DFT results

1. YPdAl (2 1 0) (Pnma): r²SCAN workfunction 3.61 eV
2. Ti2CuGe4 (1 7 1) (Cmcm): r²SCAN workfunction 4.57 eV
3. TaNb4Ge3 (1 1 2) (I4/mcm): r²SCAN workfunction 3.80 eV
4. Fe3ZnC (01-12) (R-3m): r²SCAN workfunction 4.35 eV
5. Ti3N2 (1 3 0) (Immm): r²SCAN workfunction 3.23 eV
6. Th3OsPt2 (0 1 0) (Pnma): r²SCAN workfunction 3.55 eV
7. epsilon-Fe2N-type W2C (10-11): r²SCAN workfunction 4.01 eV [measured: W2C (phase not stated): work function = 4.58 eV (Richardson constant 190 A/cm2K2)]
8. Ti4Ir3 (1 1 -1) (P-1): r²SCAN workfunction 3.73 eV